Simulation summary

When tricarbonyl(trimethylenemethane)ruthenium adsorbed on a full inhibitor layer of 1,3-dimethylimidazol-2-ylidene (bound by IMe → C5H7N2* + ½ H2; 3.4 per nm²), less one molecule per cell, on bare Cu(111) (1.48 nm² cell, gas at 10 Pa) is calculated with transition-state theory on rev-vdW-DF2//r2SCAN+rVV10 (remark: not checked against measurements; with estimated vibrations), the common logarithm of the fraction of sites occupied by the intact molecule at equilibrium at 250 °C, disregarding reactions is -10.5. We ran optB88-vdW//rev-vdW-DF2 on CHC adsorbed on Si-terminated TaSi2(10-12) (remark: the same calculation in rev-vdW-DF2 missed its lab check) and found that its E_form using CH4 gas and H2 gas as references is 2.11 eV. When SiH2(NEt2)2 adsorbed on α-cristobalite SiO2(101) with 4.9 single silanols per nm² (coverage 0.61 per nm², intact) is calculated with ωB97M-V//r2SCAN+rVV10 (remark: the same calculation in r2SCAN+rVV10 missed its lab check), the adsorption energy (negative if bound) is -1.04 eV. When the gas-phase reaction CH2NCCH → CH2N + CHC is calculated with a collision-limit estimate on r2SCAN-D4//PBE0-D3(BJ) with Lindemann falloff (remark: not checked against measurements), the upper-limit log10 k (k in s⁻¹) at 300 °C with 100 Pa of N2 as bath gas is -22.1. We ran binary-encounter-Bethe (BEB) theory on Hartree-Fock orbitals with an ωB97M-V threshold on gaseous SiCl(NMe2)3 (name: chlorotris(dimethylamino)silane) (remark: not checked against measurements) and found that its total electron impact ionisation cross-section at 70 eV is 28.8 Å², its total electron impact ionisation cross-section at 100 eV is 28.2 Å², its total electron impact ionisation cross-section at 200 eV is 22.4 Å², its total electron impact ionisation cross-section at 500 eV is 13.1 Å² and its total electron impact ionisation cross-section at 1000 eV is 7.92 Å². We ran r²SCAN on F on O's site in amorphous In-Zn oxide (In:Zn = 1:5) (mean over sites) (remark: a learned potential made the glass; not checked against measurements; the sites that gave a value needn't be typical) and found that its O vacancy filling energy relative to ½F2 (q = 0 empty, q = +1 filled, EF at the CBM, negative if exothermic) is -5.04 eV and its O vacancy filling energy relative to ½F2 (q = +2 empty, q = +1 filled, EF at the CBM, negative if exothermic) is -4.23 eV. We ran B2GP-PLYP-D3(BJ)//ωB97X-D3(BJ) on the gas-phase DEA reaction V(SiH3)Cl3 + e⁻ → V(SiH3)Cl2 + Cl⁻ (remark: not checked against measurements; spin-contaminated) and found that its thermodynamic threshold energy at 0 K is -0.09 eV. We ran ωB97M-V//ωB97X-D3(BJ) on the gas-phase dissociation AcOMe⁻ (in loosely held pieces) → CH3C(O)OCH2⁻ + H (parent molecule: methyl acetate) (remark: not checked against measurements; the ion is at best metastable) and found that its dissociation energy D_0 is 3.26 eV. When Au replacing In in zinc indium gallium oxide ZnInGaO4 (R3m, No. 160) is calculated with r²SCAN, the Bader charge of the Au atom in charge state +2 is 1.68 e, the Bader charge of the Au atom in charge state +1 is 1.43 e, the Bader charge of the Au atom in charge state 0 is 1.20 e and the Bader charge of the Au atom in charge state -1 is 0.86 e. When Pt replacing C in zinc-blende SiC (q = +1, 1 unpaired spin, defect density 1e20 cm⁻³, without phonon-carrier scattering) is calculated with r2SCAN + T-matrix and Boltzmann transport (remark: this method missed its lab check on dopants that give free carriers; the defect's scattering is probably a little low; leaves out scattering by the defect's spin or reorientation), the lattice thermal conductivity κL at 300 K including only the force-constant perturbation of the defect is 275 W m-1 K-1. We ran r2SCAN+rVV10 on CHF3 adsorbed on fluorinated monoclinic ZrO2(-111), with 18.0 F per nm² (coverage 0.75 per nm², intact) (remark: not checked against measurements; the surface is metastable, as it has a lower form) and found that its adsorption energy (negative if bound) is -0.44 eV. When the etch step F2(g) → F (on a further Si and a further Si) + F (on the site's own Si), with the surface's Si-Si parted (the first reaction of F2 near the Si-Si dimer bond of (*Ge)2(*SiH)SiH; Ge in place of two of the site's Si neighbours) on Si(100)-(2×1) surface with every surface dimer terminated by one H per atom (1.18 nm² supercell) is calculated with r2SCAN+rVV10, the ZPE correction to the reaction energy (separated reactants → product) is 0.05 eV.